{"compound": "L12 TiAl3", "space_group": "Pm-3m", "system": "Ni substituting for Ti, 25% Ni", "method": "r2SCAN meta-GGA", "length of lattice vector a [angstrom]": 3.957, "avg. dopant–NN distance (12 neighbors) [angstrom]": 2.852, "per-atom volume change ΔV/V_0 [%]": 0.043}